First-principles data

GaAs (gallium(III) arsenide), diffusion of interstitial C, neutral, unpaired electrons: 2 by hybrid DFT (HSE06) (remark: The search reached its limit of time before it had tried every likely hop, so a lower path is likelier than usual; If the spin changes on the way, to 0 unpaired electrons, the barrier in r2SCAN could be as low as 0.86 eV; If the spin changes on the way, to 0 unpaired electrons, the barrier in HSE06 could be as low as 0.87 eV) => three-dimensional diffusion barrier 1.12 eV
hexagonal boron nitride, diffusion of interstitial Zn, +2 charge state by hybrid DFT (HSE06) (remark: this method missed its lab check) => (0 0 1) in-plane migration barrier 0.35 eV
ZnO (zinc(II) oxide), vacancy-assisted diffusion of substitutional Al on Zn sites, -1 charge state by CCSD(T) embedded in RPA+ (remark: this method missed its lab check) => (0 0 1) in-plane migration barrier 1.85 eV
diamond-cubic carbon, diffusion of interstitial Ti, neutral by hybrid DFT (HSE06) => three-dimensional diffusion barrier 1.40 eV
W2MoMn3B4 (Amm2), B migration by the interstitial mechanism, path: the easiest by r²SCAN on a learned potential's paths => migration energy 2.00 eV
bixbyite indium sesquioxide, diffusion of interstitial Pt, +2 charge state by DFT (r2SCAN) (remark: r2SCAN's barrier changed by +0.32 eV from the smaller supercell to the larger, so it may not be converged in the cell's size) => three-dimensional migration energy 1.33 eV
β-gallia, diffusion of interstitial Ni, +1 charge state, unpaired electrons: 1 by RPA+ on HSE06's orbitals (remark: this method missed its lab check) => E_mig for diffusion along [0 1 0] 0.08 eV
anatase titania, diffusion of interstitial F, -1 charge state by DFT (r2SCAN) => three-dimensional migration energy 0.16 eV
InGaAs2, Hf migration by the interstitial mechanism, ordered zinc-blende, charge +2 by hybrid DFT (HSE06) => (0 0 1) in-plane migration barrier 1.14 eV
orthorhombic disilicon dinitride oxide, diffusion of interstitial P, +1 charge state by DFT (r2SCAN) (remark: this method missed its lab check) => E_mig for diffusion along [0 0 1] 0.94 eV
bunsenite (nickel monoxide), O vacancy (Vac_{O}) diffusion, ion charge: -2, path: the easiest by r²SCAN+U on a learned potential's paths => migration energy 2.72 eV
ordered zinc blende Si0.5Ge0.5, diffusion of interstitial Pt, neutral by DFT (r2SCAN) => three-dimensional migration energy 0.56 eV
ZnSe (zinc(II) selenide), diffusion of interstitial Zr, +1 charge state, unpaired electrons: 3 by RPA+ on HSE06's orbitals (remark: The search reached its limit of time before it had tried every likely hop, so a lower path is likelier than usual; If the spin changes on the way, to 1 unpaired electrons, the barrier in r2SCAN could be as low as 0.78 eV; this method missed its lab check) => three-dimensional diffusion barrier 1.66 eV
corundum aluminium oxide, O vacancy (Vac_{O}) diffusion, +2 charge state by RPA+ on r²SCAN's orbitals (remark: not checked against measurements) => migration barrier for a nearest-neighbor hop of 2.53 Å 1.05 eV
rhombohedral lanthanum aluminum oxide, diffusion of interstitial Ni, +1 charge state, unpaired electrons: 1 by DFT (r2SCAN) => three-dimensional migration energy 2.03 eV
tetragonal strontium titanium oxide, diffusion of interstitial Cl, +1 charge state by hybrid DFT (HSE06) => three-dimensional migration energy 1.65 eV
orthorhombic yttrium trifluoride, diffusion of interstitial O, -2 charge state by DFT (r2SCAN) (remark: this method missed its lab check) => (1 0 0) in-plane migration barrier 0.98 eV
monoclinic hafnium dioxide, diffusion of interstitial Ti, +2 charge state by RPA+ on HSE06's orbitals (remark: If the spin changes on the way, to 2 unpaired electrons, the barrier in r2SCAN could be as low as 2.66 eV; If the spin changes on the way, to 2 unpaired electrons, the barrier in HSE06 could be as low as 2.61 eV; this method missed its lab check) => E_mig for diffusion along [1 0 1] 2.99 eV
InP (indium(III) phosphide), diffusion of interstitial Zr, +4 charge state by hybrid DFT (HSE06) => three-dimensional migration energy 2.50 eV
hexagonal lanthanum(III) oxide, diffusion of interstitial Mo, +2 charge state by DFT (r2SCAN) (remark: The lowest form's or the saddle's largest moves, in the smaller cell and then in HSE06, add up to over 0.8 Å, so HSE06's value is less sure; If the spin changes on the way, to 2 unpaired electrons, the barrier in r2SCAN could be as low as 2.43 eV; If the spin changes on the way, to 2 unpaired electrons, the barrier in HSE06 could be as low as 2.43 eV) => energy barrier for migration within the (0 0 1) plane 2.87 eV, upper-bound estimate of the three-dimensional migration energy barrier 3.54 eV
bulk 2H-molybdenum(IV) sulfide, diffusion of interstitial Pt, neutral by hybrid DFT (HSE06) (remark: r2SCAN's barrier changed by -0.10 eV from the smaller supercell to the larger, so it may not be converged in the cell's size) => energy barrier for migration within the (0 0 1) plane 1.06 eV
Ba2CaN4W (No. 70), diffusion of interstitial Ca, ion charge: 2, path: the easiest by r²SCAN on a learned potential's paths => migration energy 0.82 eV
zinc blende ZnS, diffusion of interstitial Cl, +1 charge state by DFT (r2SCAN) (remark: this method missed its lab check) => three-dimensional diffusion barrier 0.72 eV
hcp titanium, vacancy-assisted diffusion of substitutional Ru on Ti sites by DFT (r2SCAN) => three-dimensional migration energy 0.73 eV, peak energy of the highest guest-atom jump 0.73 eV, activation energy for diffusion (Ea) 2.80 eV, vacancy formation energy (VFE) 2.34 eV, vacancy–solute binding energy (positive values indicate attraction) 0.27 eV